First-principles data

- Al7IrPd8 [P1], pair in the close arrangement: r2SCAN+SOC (remark: doubtful: the average over energy may be far from the value at the Fermi level itself, and can even change the other way) mean density of states in a window of roughly ±0.4 eV centred on E_F 0.345 states/eV per atom
- Ag4Sn3Sr2Zn [P-4m2], neutral Ag-site vacancy (site 2 of 3), supercell of 30 atoms: vdW-DF3-opt2 mean density of states in a window of roughly ±0.4 eV centred on E_F 0.490 states/eV per atom
- G-phase Al12Mn, Zn-for-Al substitution, site fraction 1/24: LDA mean density of states in a window of roughly ±0.4 eV centred on E_F 0.318 states/eV per atom
- BaAgO2 [P4/mmm], neutral Ag vacancy, 32-atom cell: WC mean density of states in a window of roughly ±0.4 eV centred on E_F 0.618 states/eV per atom
- AuCuSi2 [P2/m], neutral Au-on-Si antisite defect, supercell of 32 atoms: r²SCAN mean density of states in a window of roughly ±0.4 eV centred on E_F 0.221 states/eV per atom
- Y2Pt4NiAl3 [P-4m2], neutral Al vacancy (8-fold site), 30-atom cell: vdW-DF2 mean density of states in a window of roughly ±0.4 eV centred on E_F 0.555 states/eV per atom
- As5PY6 [C2/m], neutral As-site vacancy (site 2 of 3), supercell of 36 atoms: r²SCAN mean density of states in a window of roughly ±0.4 eV centred on E_F 0.179 states/eV per atom
- Ca2Pd6Sn [P-3], neutral O interstitial, 27-atom cell: HSE06 mean density of states in a window of roughly ±0.4 eV centred on E_F 0.284 states/eV per atom
- A15 SnTa3, Cd-for-Ta substitution, site fraction 1/24: HISS mean density of states in a window of roughly ±0.4 eV centred on E_F 0.545 states/eV per atom
- NiAs-type PtSn, Ge-for-Sn substitution, 12.5% Ge doping: GGA-PBEsol mean density of states in a window of roughly ±0.4 eV centred on E_F 0.383 states/eV per atom
- AuBiSr2 [P4/mmm], neutral Au interstitial, supercell of 32 atoms: GGA-PBEsol mean density of states in a window of roughly ±0.4 eV centred on E_F 0.341 states/eV per atom
- InPd2Sr [P63/mmc], neutral Sr-site vacancy, supercell of 32 atoms: AM05 mean density of states in a window of roughly ±0.4 eV centred on E_F 0.433 states/eV per atom